DFT results

Pd7Cu5, (100)-oriented film, ~7 Å thick ({10-10} of the parent hexagonal lattice)
functional: r2SCAN
work function: 5.0 eV

H6AsNO4 in I-42d
functional: AM05
theoretical widest gap near the Fermi level: 4.665 eV
theoretical gap between filled and empty levels: 4.665 eV

AgSe2O5 in P-1, no. 2, Cd dopant on an Ag site, site fraction 1/4
functional: AK13
theoretical widest gap near the Fermi level: 1.871 eV
theoretical gap between filled and empty levels: 0.000 eV

Ta2V2C3 in P-1, Zr substituting for Ta, 1 in 10
functional: HSE06
substitution energy: -0.4 eV

Ta8Ru in I4/mmm, (110) surface, 13.8 Å film
functional: PBEsol
work function: 4.9 eV

Ba2MnO3 in C2/c, no. 15, La dopant on a Ba site (site 2 of 2), site fraction 1/8
functional: r2SCAN
remark: not the ground state
theoretical widest gap near the Fermi level: 0.425 eV
theoretical gap between filled and empty levels: 0.425 eV

CoPd3Si4 in Pm, no. 6, As dopant on a Si site (site 4 of 4), site fraction 1/16
functional: HSE06
density of states within about 0.4 eV of the Fermi level: 0.213 states/eV per atom

In2Al3P2As3 in C2
functional: HSE06
lattice constant a: 12.82 Å
lattice constant b: 5.761 Å
lattice constant c: 9.093 Å
density: 4.162 g/cm³
mean distance to the nearest neighbour: 2.445 Å
β of the conventional cell: 134.8 °